DFT results

crystal	space group	theory	average volume per atom [Å3/atom]
SnSi4C5	Cm	GGA-PBE	11.5